| Formula | Symmetry | Theory | Surface energy [J/m2] |
|---|---|---|---|
| Au2Pa(10-12) slab | P6/mmm | r2SCAN+rVV10 | 1.8 |